DFT results

r2SCAN meta-GGA predicts that the (100) surface of CdHg4S2Se3 in Imm2 (6.4 Å film) has a calculated bandgap of 1.08 eV.
DFT-LDA gives GaCu₂Ca₂ in C2/c a calculated bandgap of 0.00 eV.
PBEsol+DMFT predicts that the CrAsTe (100) surface in Pca2₁ (12.6 Å thick film) has a calculated bandgap of 0.00 eV.
GGA-PBEsol gives the ZnNiHf₂N (101) surface in P4/nmm (13.0 Å thick film) a calculated bandgap of 0.00 eV.
HSE06 hybrid DFT gives the ordered Mg₀.₅Hg₀.₅S (010) surface in Pmc2₁ (21.0 Å thick film) a calculated bandgap of 2.34 eV.
GGA-PBEsol predicts that the Fr₄OCl₂ (100) surface in I4/mmm (11.6 Å thick film) has a calculated bandgap of 0.70 eV.
r2SCAN meta-GGA predicts that a (112̄0) slab of Y₂CF₂ (about 7 Å thick, orientation given in the ordered crystal's axes, with lutetium in place of the outermost yttrium) has a calculated bandgap of 1.53 eV.
GGA-PBEsol predicts that the BiY₂Te (112̄0) surface in R3̄m (4.4 Å thick film) has a calculated bandgap of 0.00 eV.